Simulation summary

compound & space group & system & method & result \\
\hline
Sn$_{3}$NbS$_{8}$ & - & Zr$_\text{Nb}$ center in a sheet, 1 in every 4 substituted & PBEsol & energy of substitution -1.63 eV \\
Cs2Ga2AsPO & Cm & - & r2SCAN & G$_{H}$ 21.65 GPa; Young's modulus (Voigt–Reuss–Hill average) 53.06 GPa; enthalpy of mixing ΔH$_{mix}$ from the C2/m end members Cs$_{2}$Ga$_{2}$As$_{2}$O and Cs$_{2}$Ga$_{2}$P$_{2}$O 3.226 meV atom⁻¹; Hill-averaged Poisson ratio 0.225; v$_{L}$ (polycrystal) 3.562 km s⁻¹; polycrystalline transverse sound velocity 2.121 km s⁻¹ \\
InPdPtLa & P$\bar{6}$m2 & - & PBEsol & minimum optical phonon frequency ω$_{min}$ at the Γ point (imaginary modes negative) 49.29 cm⁻¹ \\
SrLaAuGe & F-43m & (110) surface, 7.9 Å film & r2SCAN & calculated electronic band gap 0.00 eV \\